rhombohedral Ti₃Ag₃S₈ (R3̄m) by HISS+SOC => computed energy band gap 0.0 eV
orthorhombic Cd₂HgS₂Se (Imm2) by HSEsol => computed energy band gap 1.0 eV
tetragonal CdHg₄Se₂Te₃(1 0 0) surface (I4̄m2), t_film = 6.8 Å by HSEsol => computed energy band gap 1.1 eV
MgSc2B6 (P6/mmm), (10-10) surface, 18.6 Å film by HSEsol => computed energy band gap 0.0 eV